Calculated properties

Cd2Hg2ZnTe5 in I-4m2, (100) surface, 4.5 Å film | HSE06 | surface energy σ 0.15 J/m2
CoSn₄ in No. 142, (110) slab, 4.3 Å film | HSE06 (remark: doubtful: it includes the strain energy of another functional's geometry) | surface energy σ 0.70 J/m2
Co₃Al in No. 225, (110) slab, 4.0 Å film | HSE06 (remark: doubtful: it includes the strain energy of another functional's geometry) | surface energy σ 1.90 J/m2
YRh2Sn in I4/mmm, (100) surface, 11.1 Å film | PBEsol | surface energy σ 1.32 J/m2